DFT (r2SCAN) predicts that YNi4Cd (F-43m) has a shear modulus of 67.2 GPa, a Young's modulus of 175 GPa, a Poisson ratio of 0.30, a density of 8.56 g/cm³, a hydrostatic bulk modulus of 145 GPa and a universal anisotropy index of 0.10.

DFT (r2SCAN) gives YScIr4 (F-43m) a shear modulus of 90.5 GPa, a Young's modulus of 239 GPa, a Poisson ratio of 0.32, a density of 14.5 g/cm³, a hydrostatic bulk modulus of 224 GPa and a universal anisotropy index of 0.37.

r²SCAN+U predicts that NiMoO4 (P2_1/c) has a shear modulus of 45.0 GPa, a Young's modulus of 116 GPa, a Poisson ratio of 0.29, a density of 4.76 g/cm³, a hydrostatic bulk modulus of 88.2 GPa and a universal anisotropy index of 0.29.

r²SCAN+rVV10 gives MnCrSe4 (P2/m) a shear modulus of 20.8 GPa, a Young's modulus of 54.1 GPa, a Poisson ratio of 0.30, a density of 5.70 g/cm³, a hydrostatic bulk modulus of 41.0 GPa and a universal anisotropy index of 1.9.

DFT (r2SCAN) predicts that Sr2Pd3Pt (R-3m) has a shear modulus of 38.3 GPa, a Young's modulus of 102 GPa, a Poisson ratio of 0.33, a density of 9.49 g/cm³, a hydrostatic bulk modulus of 100 GPa and a universal anisotropy index of 0.22.

DFT (r2SCAN) predicts that delta-Y2S3 (P21/m) has a shear modulus of 33.6 GPa, a Young's modulus of 87.1 GPa, a Poisson ratio of 0.30, a density of 3.80 g/cm³, a hydrostatic bulk modulus of 70.6 GPa and a universal anisotropy index of 0.22. Experiment gives it a density of 3.87 g/cm³ (monoclinic, theoretical density).

r²SCAN+rVV10 predicts that HgC4N2H4Br2 (Imma) has a shear modulus of 5.3 GPa, a Young's modulus of 14.5 GPa, a Poisson ratio of 0.36, a density of 4.01 g/cm³, a hydrostatic bulk modulus of 16.3 GPa and a universal anisotropy index of 5.2.

DFT (r2SCAN) gives Y2MnRh3Ge4 (P-4m2) a shear modulus of 39.6 GPa, a Young's modulus of 108 GPa, a Poisson ratio of 0.36, a density of 7.78 g/cm³, a hydrostatic bulk modulus of 131 GPa and a universal anisotropy index of 0.25.

DFT (r2SCAN) predicts that V2Cu3Sb4 (P6_3/mmc) has a shear modulus of 53.8 GPa, a Young's modulus of 136 GPa, a Poisson ratio of 0.27, a density of 7.73 g/cm³, a hydrostatic bulk modulus of 97.5 GPa and a universal anisotropy index of 0.13.

DFT (r2SCAN) predicts that Pd8Ge2Te (C2/m) has a shear modulus of 36.7 GPa, a Young's modulus of 101 GPa, a Poisson ratio of 0.38, a density of 10.6 g/cm³, a hydrostatic bulk modulus of 136 GPa and a universal anisotropy index of 1.2.

r²SCAN+rVV10 gives Tb6NiBr10 (P-1) a shear modulus of 14.9 GPa, a Young's modulus of 36.9 GPa, a Poisson ratio of 0.24, a density of 5.84 g/cm³, a hydrostatic bulk modulus of 22.6 GPa and a universal anisotropy index of 1.2.

DFT (r2SCAN) gives RuIrPd2 (R3m) a shear modulus of 99.8 GPa, a Young's modulus of 265 GPa, a Poisson ratio of 0.33, a density of 14.6 g/cm³, a hydrostatic bulk modulus of 253 GPa and a universal anisotropy index of 0.58.

r²SCAN+U predicts that tavorite-type Fe(SO4)F (C2/c) has a shear modulus of 44.7 GPa, a Young's modulus of 109 GPa, a Poisson ratio of 0.22, a density of 3.42 g/cm³, a hydrostatic bulk modulus of 52.5 GPa and a universal anisotropy index of 1.9.

r²SCAN+rVV10 gives BaMo6Te3S3 (P-6) a shear modulus of 29.5 GPa, a Young's modulus of 73.1 GPa, a Poisson ratio of 0.24, a density of 6.14 g/cm³, a hydrostatic bulk modulus of 39.1 GPa and a universal anisotropy index of 2.3.

DFT (r2SCAN) predicts that Ba2GaAl3 (Pmm2) has a shear modulus of 27.8 GPa, a Young's modulus of 67.2 GPa, a Poisson ratio of 0.21, a density of 3.84 g/cm³, a hydrostatic bulk modulus of 37.7 GPa and a universal anisotropy index of 0.19.

DFT (r2SCAN) gives HfTi2Al5 (I4/mmm) a shear modulus of 86.0 GPa, a Young's modulus of 207 GPa, a Poisson ratio of 0.21, a density of 5.17 g/cm³, a hydrostatic bulk modulus of 118 GPa and a universal anisotropy index of 0.26.